According to HSE06, C at the N position paired with Ga at the Al position in wurtzite AlN (charge +1, spin 1, about C1 symmetry, nucleus: Al with 3 N at 1.85 Å and 1 C at 2.15 Å, 2.15 Å from the atom with the most spin) has an e²qQ/h of ²⁷Al of 18.3 MHz, a η of 0.03, a Voronoi atomic spin population ρ of 0.072 electrons, an atomic s spin population ρs (PAW sphere) of -0.002 electrons, a l = 1 component of the spin population in the atom's PAW sphere of 0.027 electrons and a Nd↑ − Nd↓ in the atom's PAW sphere of 0.018 electrons.